* monoclinic CaSc$_2$In$_3$ [P2/m, #10]: HISS volume 24.3 Å³ per atom
* rhombohedral Cu$_3$AsSe$_3$S [R3m, #160], under 1 GPa pressure: r²SCAN volume 20.3 Å³ per atom
* orthorhombic Ba$_2$Au [Cmce, #64]: HSE06 volume 51.9 Å³ per atom
* orthorhombic YTeI [Pmmn, #59]: HSE06+D3 volume 39.2 Å³ per atom
* tetragonal LaSn$_2$Sb [P4/mmm, #123]: HSE12s volume 27.6 Å³ per atom
* triclinic MgSc$_2$Se$_2$Te$_2$ [P1, #1]: PET-OMat-S (machine-learned potential) volume 33.9 Å³ per atom
* Ga3BP4 [Pmm2]: LDA volume 17.3 Å³ per atom
* trigonal LiLuS$_2$ [P$\bar{3}$m1, #164]: SevenNet-0 (machine-learned potential) volume 20.0 Å³ per atom